First-principles data

According to WC, the (010) facet of Ti-Mo compound TiMo₃ (Cmmm) (6.7 Å thick) has an electronic DOS in a window of about ±0.2 eV centered on the Fermi energy of 1.280 states/eV per atom.
According to r2SCAN+D3(BJ), the (110) facet of Sc-Pd-In compound ScPdIn₂ (C2/m) (4.5 Å thick) (remark: doubtful) has an electronic DOS in a window of about ±0.2 eV centered on the Fermi energy of 0.660 states/eV per atom.